First-principles data

cubic perovskite CsCaF3 in Pm-3m was studied in DFT (PBE), where its cell parameter a equals 4.578 Å. Measurements on it find a = 4.522 Å (perovskite, cubic or pseudocubic perovskite cell).

monoclinic WSeS in C2/m was studied in PBE+D3(BJ), where its ΔEf equals -0.8 eV per atom.

rhombohedral Al2S3(10-10) surface in R-3c (3.5 Å film) was studied in DFT-LDA, where its calculated lowest direct band-gap energy E_dir equals 2.951 eV. Experiment gives bulk Al2S3 (α, P61) a band gap of 4.1 eV (300 K).

Within LAK, the (001) surface of Al4GeO8 in C2/m (15.2 Å film) (remark: doubtful: it includes the strain energy of another functional's geometry) is found to have a surface energy σ of 1.7 J m⁻².

cubic YN(001) surface in Fm-3m (12.1 Å film) was studied in DFT (PBEsol) (remark: doubtful: it includes the strain energy of another functional's geometry), where its surface energy σ equals 1.1 J m⁻².

Within r2SCAN+D3(BJ), KRb2Bi in F-43m (remark: doubtful: it includes the strain energy of another functional's geometry) is found to have a mixing enthalpy with respect to Fm-3m Rb3Bi and Fm-3m K3Bi of -9.352 meV/atom.

Within r2SCAN meta-GGA, the neutral point defect V_S in O3-type NaCrS2 (28-atom cell) is found to have a mean radial displacement of the defect's first coordination shell (positive outward) of 0.032 Å and a maximum host-atom displacement Δr_max of 0.042 Å.

Within PET-OMAD-S (machine-learned potential), the neutral point defect V_Ti in orthorhombic Ba3TaTi2O9 in Cmmm (30-atom cell, from the pure elements) is found to have an E_form of 9.0 eV.